Computed values

Ag2SnTe2 in Pm was studied in r2SCAN+rVV10, where its electron density-of-states effective mass equals 0.79 m₀, its Nc at 300 K equals 1.8e+19 cm^-3, its ΔE to next CB equals 1.29 eV, its hole mass equals 0.34 m₀, its valence-band density-of-states effective mass equals 1.4 m₀ and its 300 K effective density of valence-band states NV equals 4.1e+19 cm^-3.
Within DFT-r2SCAN, CaCdGe in P-62m is found to have a 4d orbital population per Cd atom (occupied states) of 10, a DOS-weighted average of E − EF over occupied Cd 4d states of -9.59 eV, a 4s orbital population per Ge atom (occupied states) of 1.7, a DOS-weighted average of E − EF over occupied Ge 4s states of -8.57 eV, a 4p orbital population per Ge atom (occupied states) of 4.2 and a DOS-weighted average of E − EF over occupied Ge 4p states of -2.32 eV.
ScMo2 in Fd-3m was studied in DFT-r2SCAN, where its C_abs/V of a small sphere in water (400–700 nm) equals 11 μm²/μm³ and its C_abs/V of a small sphere in water (700–1350 nm) equals 3.8 μm²/μm³.
C8H6N2O3S in P212121 was studied in r2SCAN+rVV10, where its electric field gradient Vzz at S equals -18.6 ×10²¹ V/m², its (Vxx − Vyy)/Vzz at the S site equals 0.12, its absolute value of eQV_zz/h at the sulfur nucleus equals 31.1 MHz and its highest S NQR frequency equals 15.6 MHz.
Tl9GdSe6 in I4/m was studied in r2SCAN+rVV10, where its magnetization equals 0.18 T.
Pb2B2S5 in P41212 was studied in DFT-r2SCAN, where its VB1–VB2 splitting equals 0.00 eV.
Within DFT-r2SCAN, Ta3Mo8 in C2/m is found to have a C44 of 125 GPa, a C55 of 135 GPa, a C66 of 121 GPa, a C15 of 19.5 GPa, a C25 of -29.4 GPa and a C35 of 12.7 GPa.
Within DFT-r2SCAN, Pr2Zn5Pb in Cmcm is found to have a maximum ρλ over the transport axes of 60.6 ×10⁻¹⁶ Ω m².
Within DFT-r2SCAN, Zr2VCo2 in Immm is found to have a formation enthalpy of -0.19 eV per atom.
Within DFT-r2SCAN, Li2Ba3NpO6 in C2/m is found to have an abs(m_spin) on Np (SOC) of 1.73 μB.
Within DFT-r2SCAN, SrCu2Ga2 in I4/mmm is found to have a Fermi-level DOS projected onto Sr 4d orbitals (per eV per Sr atom) of 0.55, a Fermi-level DOS projected onto Cu 3d orbitals (per eV per Cu atom) of 0.11, a Fermi-level DOS projected onto Ga 4s orbitals (per eV per Ga atom) of 0.054 and a Fermi-level DOS projected onto Ga 4p orbitals (per eV per Ga atom) of 0.51.
La2PtAs2 in P63/mmc was studied in r2SCAN+rVV10, where its Fermi-level DOS including spin-orbit effects equals 0.12 per eV per atom.
Within r2SCAN+rVV10, ZrH2Cl3 in P63/mmc is found to have a perceptual lightness L* of 54, a CIELAB red-green coordinate a* of 15, a b* coordinate in CIELAB colour space of 41 and a C* (CIELAB color) of 43.
Ba2Au3Ga5 in Ibam was studied in DFT-r2SCAN, where its ⟨q_Bader⟩(Ba) equals 1.29 e, its ⟨q_Bader⟩(Au) equals -1.03 e and its ⟨q_Bader⟩(Ga) equals 0.10 e.
K3SiS3 in C2/m was studied in r2SCAN+rVV10 shifted to the HSE06 gap, where its principal refractive index at 589 nm (axis inclined 48° to c) equals 1.95, its refractive index at 589 nm in a direction 21° from the a axis equals 2.00 and its refractive index n along [010] at λ = 589 nm equals 2.01.
Y6AgAl5 in Cmmm was studied in DFT-r2SCAN, where its ε1 at 633 nm equals -0.94 and its absorptive part ε2 of the complex permittivity for 633 nm light equals 27.
Ca8Pt2Sb in C2/m was studied in DFT-r2SCAN, where its reflectance (λ = 450 nm) equals 37 %, its reflectance (λ = 550 nm) equals 47 %, its reflectance (λ = 633 nm) equals 55 % and its reflectance (λ = 650 nm) equals 55 %.
Within r2SCAN+rVV10, Sr3ZnAs3 in Cmce is found to have a plasma frequency of 1.89 eV, a vF,rms of 2.43 ×10⁵ m/s, a bulk resistivity × electron mean free path of 36.1 ×10⁻¹⁶ Ω m², a minimum plasma frequency of 1.69 eV, a largest principal value of ωp of 2.20 eV and a figure of merit ρλ along the optimal transport axis of 25.5 ×10⁻¹⁶ Ω m².
Within DFT-r2SCAN, PbCu2(SeO3)3 in P-1 is found to have a mh* (19° from b) of 24 m₀ and a hole eff. mass (20° from a) of 34 m₀.
Within r2SCAN+rVV10, La4SnSbO in Cmcm is found to have a G of 32.3 GPa, a Young's modulus of 82.5 GPa, a ν of 0.28, a crystallographic density Dx of 6.61 g/cm³, a bulk modulus of 61.2 GPa and a universal anisotropy index A^U of 0.25.
VNiRuAl in F-43m was studied in DFT-r2SCAN, where its reflectance (λ = 450 nm) equals 53 %, its reflectance (λ = 550 nm) equals 49 %, its reflectance (λ = 633 nm) equals 52 % and its reflectance (λ = 650 nm) equals 53 %.
Within DFT-r2SCAN, K2Ge(OH)6 in R-3 is found to have an E_above_hull of 0.0 meV per atom, a cohesion energy of 3.89 eV per atom and a crystallographic density Dx of 2.89 g/cm³.
Within r2SCAN+rVV10, KNaCeCl6 in P-31c is found to have an effective mass of holes in the a–b plane of 32 m₀ and a hole eff. mass (c direction) of 8.6 m₀.
Within DFT-r2SCAN, TiTaRhPt in I-4m2 is found to have an interband ε2 averaged over 800–2500 nm of 43.